DFT results

Ga<sub>3</sub>AlNP<sub>3</sub> (R3m), neutral phosphorus vacancy (site 3 of 3), 32-atom supercell
functional: DFT (r2SCAN)
mean outward relaxation of the nearest neighbours around the defect: 0.035 angstrom
largest displacement magnitude among host-lattice atoms: 0.191 angstrom

Hf<sub>3</sub>NbAl<sub>2</sub> (P-3m1), zirconium incorporated on the hafnium sublattice (11-fold site), 1 out of 18
functional: DFT-PBEsol
DOS within ~0.4 eV of E<sub>F</sub>: 0.787 states/eV per atom

ZnVO<sub>3</sub>(010) surface (Cmcm), 15.2 Å thick
functional: DFT (r2SCAN)
net magnetization: 0.20 μB/atom

Sc<sub>4</sub>Rh<sub>2</sub>Ga (R-3m)
functional: DFT (r2SCAN)
lattice parameter along the a axis: 4.590 angstrom
c lattice constant: 22.01 angstrom

ZrMoN<sub>2</sub> (R-3)
functional: HSE12s
DOS within ~0.4 eV of E<sub>F</sub>: 0.233 states/eV per atom

RhAg<sub>3</sub>Zn<sub>4</sub>(110) surface (P4/mmm), 10.8 Å thick
functional: r²SCAN+D3(BJ)-ATM
remark: doubtful: it includes the strain energy of another functional's geometry
E<sub>surf</sub>: 1.42 J m-2

Mg<sub>3</sub>Cd<sub>3</sub>STe<sub>5</sub> (P3m1), neutral cadmium vacancy (next to 3 S and 1 Te), 48-atom supercell
functional: RS-DDH
remark: doubtful: the moment doesn't fit the electron count, so bands are partly filled on this k-mesh
calculated largest energy gap near the Fermi level: 1.633 eV
calculated highest occupied to lowest unoccupied eigenvalue gap: 0.000 eV
net spin magnetic moment per cell: 1 μ_B
largest single-site spin moment (m<sub>max</sub>): 0.525 μ_B

Cs<sub>2</sub>FeF<sub>6</sub> (P-3m1)
functional: DFT (r2SCAN)
net magnetization: 0.44 μB/atom